Simulation summary

TbFe2B2 (I4/mmm); DFT (r2SCAN) (remark: 4f moments left out); normalized volume derivative of the magnetic moment, (V/M)(dM/dV): 0.15; bulk modulus (K): 135 GPa
Ba₈AgZn₂ (C2/m); DFT (r2SCAN); normalized volume derivative of the magnetic moment, (V/M)(dM/dV): 3.43; bulk modulus (K): 11.8 GPa
Fe₂CoSnC (Cmmm); DFT (r2SCAN); normalized volume derivative of the magnetic moment, (V/M)(dM/dV): 1.29; bulk modulus (K): 170 GPa
SmCoAsO (P4/nmm); DFT (r2SCAN) (remark: 4f moments left out); normalized volume derivative of the magnetic moment, (V/M)(dM/dV): 0.46; bulk modulus (K): 104 GPa
Ti2Ag3 (P4/nmm); DFT (r2SCAN); normalized volume derivative of the magnetic moment, (V/M)(dM/dV): 1.99; bulk modulus (K): 123 GPa
Hf₃Cu₂Zn₇ (R3̄m); DFT (r2SCAN); normalized volume derivative of the magnetic moment, (V/M)(dM/dV): 0.33; bulk modulus (K): 129 GPa
ScVAl (Imma); DFT (r2SCAN); normalized volume derivative of the magnetic moment, (V/M)(dM/dV): 1.28; bulk modulus (K): 90.8 GPa
Sr₂Bi₂Ti₂OF₂ (I4/mmm); DFT (r2SCAN); normalized volume derivative of the magnetic moment, (V/M)(dM/dV): 1.34; bulk modulus (K): 64.4 GPa
CuV2Se2S2 (F-43m); DFT (r2SCAN); normalized volume derivative of the magnetic moment, (V/M)(dM/dV): 1.10; bulk modulus (K): 91.3 GPa
V4AuC2Sb (P-6m2); DFT (r2SCAN); normalized volume derivative of the magnetic moment, (V/M)(dM/dV): 14.2; bulk modulus (K): 164 GPa
Ba₂YIrO₆ (Fm3̄m); DFT (r2SCAN); normalized volume derivative of the magnetic moment, (V/M)(dM/dV): 0.08; bulk modulus (K): 152 GPa
TaNi₂Pt₈ (C2/m); DFT (r2SCAN); normalized volume derivative of the magnetic moment, (V/M)(dM/dV): 2.02; bulk modulus (K): 240 GPa
V₂Te₃ (P1̄); DFT (r2SCAN); normalized volume derivative of the magnetic moment, (V/M)(dM/dV): 0.42; bulk modulus (K): 50.5 GPa
La3Cu2Sn2 (Immm); DFT (r2SCAN); normalized volume derivative of the magnetic moment, (V/M)(dM/dV): -1.47; bulk modulus (K): 59.6 GPa
ErCr₂Si₂ (I4/mmm); DFT (r2SCAN) (remark: 4f moments left out); normalized volume derivative of the magnetic moment, (V/M)(dM/dV): 1.15; bulk modulus (K): 104 GPa
Cu₃WTe₄ (P4̄3m); r2SCAN+rVV10; normalized volume derivative of the magnetic moment, (V/M)(dM/dV): 2.62; bulk modulus (K): 29.4 GPa